Calculated properties

Compound  Symmetry  System  Theory  Remark  Result
LaGeS3  P21/c  (110) surface  r²SCAN+rVV10  -  surface energy σ 0.61 J/m²
double perovskite strontium nickel molybdate  I4/m, no. 87  -  r²SCAN+U  -  net spin moment 0.00 μB per atom
Gd3YO6  Ia-3, no. 206  ion: O, by: vacancy, directions: 3  a search for hops corrected in HSE06 (with a learned potential, which alone relaxed some or all structures)  here with no correction for the supercell's size  O vacancy migration barrier for 3D diffusion (HSE06) 0.88 eV
Mg2TeCl2  R-3m  (0001) surface  HSE06, as a correction to r²SCAN+rVV10  -  HSE06-calculated ionization energy (IE) 4.98 eV; HSE06 electron affinity of the most stable surface 2.97 eV
(100)-oriented Mn3Pt7 surface  C2/m, no. 12  -  DFT-r2SCAN  -  surface energy σ 1.76 J/m²
Be15FeO16  Cm  (001) surface  DFT-r2SCAN  -  surface energy σ 1.33 J/m²
Bi2Sn3Se6  R-3m, no. 166  -  DFT-r2SCAN  -  heat of formation -0.42 eV atom⁻¹
Zr4NbC5  C2/m, no. 12  -  DFT-r2SCAN  -  B0 246 GPa
(20-21)-oriented ThRu3Si2 surface  P6/mmm, no. 191  -  r²SCAN+rVV10  -  surface energy σ 2.20 J/m²
Ag4Cd3Zn  P4/mmm, no. 123  -  DFT-r2SCAN  -  elastic shear modulus 21 GPa; elastic modulus 58 GPa
Ta2Nb3B6  Cmmm, no. 65  -  DFT-r2SCAN  -  volume per atom 10.7 Å³/atom
wurtzite aluminium nitride  P63mc, no. 186  O interstitial (O(i))  DFT-r2SCAN  -  E_bind (single O interstitial) -1.34 eV; relaxation volume of one O interstitial 9.4 Å3; net cell magnetic moment change ΔM for one added O atom 0.00 Bohr magnetons
PbMg15Nb32O96  C2, no. 5  -  DFT-r2SCAN  -  ρ 5.09 g/cm3; formation energy with respect to competing phases 10 meV per atom; atomization energy per atom 6.48 eV atom⁻¹
KAg2PS4  I-42m, no. 121  permittivity: HSE06  an optimally tuned hybrid (PBE-based, from HSE06's permittivity, with a spin-orbit correction)  -  theoretical smallest vertical gap minus fundamental gap at the optimally tuned hybrid level 0.53 eV
TiTaN  Pmn21, no. 31  -  DFT-PBEsol  -  heat of formation -1.27 eV atom⁻¹
BaGd2NiO5  Immm, no. 71  -  DFT-r2SCAN  -  elastic shear modulus 70 GPa; elastic modulus 180 GPa